compound & symmetry & case & functional & result \\
\hline
LaZn2InAs(100) & P4/nmm, #129 & film 9.4 angstroms in thickness & DFT (PBE) & surface energy 0.60 J/m2 \\
h-zirconium ruthenium phosphide & - & As_P center (next to 3 Ru and 6 Zr), 11.1% As doping & DFT (PBEsol) & density of states within about 0.4 eV of the Fermi level 0.528 states/eV per atom \\